| crystal | space group | functional | result |
|---|---|---|---|
| Pd2NiLa3Mg3 | P-62m | DFT-r2SCAN | crystal density 5.972 g/cm3; average nearest-neighbour interatomic distance 2.920 Å; unit-cell parameter a 7.690 Å; lattice parameter c 4.132 Å; mean bond length between the Ni site and its 9 nearest neighbours 2.867 Å |
| Zr4PtIn2Ga | P4mm | DFT-r2SCAN | crystal density 8.849 g/cm3; average nearest-neighbour interatomic distance 2.982 Å |